According to r2SCAN+rVV10, the etch step (*N)Si(OH)3 + H2O(g) → *NH + Si(OH)4(g) (H2O breaking the last Si-N back bond, with a neighbouring group of the surface as the proton's relay; once the site has reacted with 2 H2O) on amorphous Si3N4 with 4.3 NH2 and 4.3 NH per nm² (at the Si that starts bonded to O at 1.62, O at 1.64, O at 1.64 and N at 1.75 Å, whose 1.75 Å bond breaks, 1.16 nm² cell) (remark: this method missed its lab check on barriers; its edge-sharing tetrahedra may be unusually reactive; one patch of a glass that a learned potential made; one site of one small amorphous model; the surface is metastable, as it has a lower form) has an activation barrier relative to the adsorbed reactants of 1.38 eV, a ΔE‡ measured from the separated reactants of 0.78 eV, an activation energy of the reverse reaction starting from the adsorbed products of 1.72 eV and a maximum energy increase from any state to any later state along the reaction path, counting desorption of 1.38 eV.
At the r2SCAN+rVV10 level, a free-standing (100) film of 6 cation layers cut from non-polar orthorhombic (Pbcn) ZrO2 (indexed on a 5.0 × 5.6 × 5.2 Å cell, with 1 HF taken up on each face per 29 Å² cell) (remark: not checked against measurements; the Pbcn crystal isn't quite a minimum) shows a ⟨dM–O⟩ for surface μ_4-O of 2.29 Å, a ⟨q_Bader⟩ of surface O_4c of -1.39 e, an average M–OH bond length for surface OH coordinated to 2 cations of 2.14 Å and an average net charge from Bader analysis of surface OH attached to 2 metal centers of -0.65 e.